DFT results

crystal, symmetry, case, functional, surface energy per unit area [J/m^2]
Pb4SnSeTe4, R3m, "(11-20) slab, 9.1-Å-thick slab", PET-OMAD-S (machine-learned potential), 0.3